Calculated properties

Task: estimate the DFT-LDA result for a neutral v(Mn) center in tetragonal RbMnP (No. 129) (supercell size: 24 atoms, reference: pure elements) (remark: doubtful: it includes the strain energy of another functional's geometry).
Answer: defect formation energy 1.35 eV

Q: What does SCAN give for a neutral Cr vacancy in TiCrAl6 (P4/mmm) (32-atom cell, from the pure elements) (remark: doubtful: it includes the strain energy of another functional's geometry)?
A: The defect formation energy is 1.69 eV.

Q: What does DFT (PBEsol) give for a neutral v(Rh) center in rhombohedral Sc4RhPd2Au (No. 166) (supercell size: 32 atoms, reference: pure elements)?
A: The defect formation energy is 2.36 eV.

Task: estimate the MACE-MPA-0 (machine-learned potential) result for a neutral Cu(Mn) center in tetragonal Ti4MnCu (No. 123) (supercell size: 24 atoms, reference: pure elements).
Answer: defect formation energy 0.27 eV

Task: estimate the r²SCAN+SOC result for a neutral v(Sc) center in hexagonal Sc3PtGa5 (No. 189) (supercell size: 27 atoms, reference: pure elements) (remark: doubtful: it includes the strain energy of another functional's geometry).
Answer: defect formation energy 3.37 eV

Q: What does MACE-MPA-0+D3(BJ) (machine-learned potential) give for a neutral v(Sr) center in cubic Sr3SbBr3 (No. 221) (supercell size: 28 atoms, reference: pure elements)?
A: The defect formation energy is 3.14 eV.

Q: What does HSE06 hybrid DFT give for a neutral Al(Hf) center in orthorhombic Hf2Ti2Al3 (No. 65) (supercell size: 28 atoms, reference: pure elements) (remark: doubtful: it includes the strain energy of another functional's geometry)?
A: The defect formation energy is 0.83 eV.

Q: What does HSE06 hybrid DFT give for a neutral Y(i) center in tetragonal YZrAs (No. 139) (supercell size: 30 atoms, reference: pure elements) (remark: doubtful: it includes the strain energy of another functional's geometry)?
A: The defect formation energy is 5.02 eV.

Task: estimate the HSE06 hybrid DFT result for a neutral Co-on-Pd antisite in Sc4Rh2CoPd (R-3m) (32-atom cell, from the pure elements) (remark: doubtful: it includes the strain energy of another functional's geometry).
Answer: defect formation energy -2.52 eV

Task: estimate the r²SCAN+D3(BJ)-ATM result for a neutral C-on-B antisite in RbBC4N4 (I41/a) (40-atom cell, from the pure elements).
Answer: defect formation energy 5.26 eV

Q: What does DFT (PBEsol) give for a neutral Mg vacancy (site 2 of 2) in Mg2ScSbO6 (R3) (40-atom cell, from the pure elements)?
A: The defect formation energy is 8.97 eV.

Q: What does PET-OMat-S (machine-learned potential) give for a neutral As(Ta) center in orthorhombic Ba2TaAs3 (No. 63) (supercell size: 24 atoms, reference: pure elements)?
A: The defect formation energy is 2.40 eV.

Task: estimate the SCAN+rVV10 result for a neutral O(i) center in monoclinic H4CoO2Br2 (No. 12) (supercell size: 27 atoms, reference: pure elements) (remark: doubtful: it includes the strain energy of another functional's geometry).
Answer: defect formation energy 0.40 eV

Task: estimate the PET-MAD-S 1.6 (machine-learned potential) result for a neutral Nb(Zr) center in rhombohedral ZrNb2N3 (No. 155) (supercell size: 48 atoms, reference: pure elements).
Answer: defect formation energy 1.29 eV

Q: What does SevenNet-l3i5 (machine-learned potential) give for a neutral v(Pd) center (site 1 of 2) in tetragonal CrPtPd6 (No. 123) (supercell size: 32 atoms, reference: pure elements)?
A: The defect formation energy is 1.32 eV.

Q: What does TM give for a neutral v(Zr) center (site 2 of 3) in trigonal Zr3Ta2AlC2 (No. 156) (supercell size: 32 atoms, reference: pure elements) (remark: doubtful: it includes the strain energy of another functional's geometry)?
A: The defect formation energy is 5.87 eV.